Simulation summary

## bare W(110), surface W atom (bonded to 10 W, and to Cl of the adsorbate; level with the adsorbate-free surface's top heavy atom; one of 7 alike) beside reacted NbCl5 (split into Cl2Nb (on W) and 3 × Cl (on W)), coverage 0.88 per nm²
r²SCAN+rVV10 results
remark: other products may be lower
d_min(W–W): 2.62 Å
d_max(W–W): 3.16 Å
distance from surface W to the bonded Cl atom of the adsorbate: 2.53 Å